DFT results

formula & symmetry & method & lowest zone-centre optic mode frequency (negative when imaginary) [cm-1] \\
\hline
As2 Mg4 Te1 & P-6m2 & PET-OMat-S (machine-learned potential) & -136.4 \\